{"compound": "PtCdC2", "space_group": "P4/nmm", "system": "at 15 GPa", "method": "PBE", "D(E) averaged from about 0.2 eV below to about 0.2 eV above E_F [states/eV per atom]": 0.072}
{"compound": "Li4O6TaY", "space_group": "C2", "method": "LAK", "remark": "doubtful: it includes the strain energy of another functional's geometry", "formation energy per atom [eV/atom]": -2.90}
{"compound": "C2LiMo", "space_group": "R-3m", "method": "r2SCAN", "D(E) averaged from about 0.2 eV below to about 0.2 eV above E_F [states/eV per atom]": 0.331, "avg. Fermi velocity v_F [10⁵ m/s]": 4.628}
{"compound": "RuNi", "space_group": "R-3m", "system": "-0.75% biaxial strain in the (0001) plane", "method": "PET-MAD-S 1.6 (machine-learned potential)", "E_strain [meV atom⁻¹]": 2.514, "average in-plane normal stress (+ tensile, − compressive) [GPa]": -4.536}
{"compound": "Ni3Ga", "space_group": "Pm-3m", "system": "on the lattice of Ni3Si", "method": "LDA", "net magnetic moment μ [μ_B/atom]": 0.14, "lab value": "Ni3Ga (Pm-3m): saturation moment per atom 0.029 μB (doped with 0.1 at.% Fe; printed per Fe atom, magnetization)"}
{"compound": "AsNb", "space_group": "I41md", "system": "+3% biaxial strain in the (100) plane, other dimensions held", "method": "PET-OMat-S (machine-learned potential)", "E_strain [meV atom⁻¹]": 31.58, "average in-plane normal stress (+ tensile, − compressive) [GPa]": 8.859}
{"compound": "GeSi2Sn", "space_group": "P3m1", "system": "at 2 GPa", "method": "PBE", "volume per atom [Å3/atom]": 24.1}
{"compound": "N2SiZn", "space_group": "R3m", "system": "-0.8% biaxial strain in the (0001) plane", "method": "PBEsol", "E_strain [meV atom⁻¹]": 1.817, "average in-plane normal stress (+ tensile, − compressive) [GPa]": -3.345}